Simulation summary

| crystal | space group | method | result |
|---|---|---|---|
| K2AtCl | R-3m | r2SCAN+rVV10 | principal component of the electric field gradient at the chlorine site -1.44 ×10²¹ V/m²; (V_xx − V_yy)/V_zz at the Cl site 0.00; magnitude of C_Q(Cl) 2.84 MHz; frequency of the uppermost Cl NQR line 1.42 MHz |
| NaEu2O3 | Immm | hybrid DFT (HSE06) | theoretical energy gap for one spin direction 5.54 eV |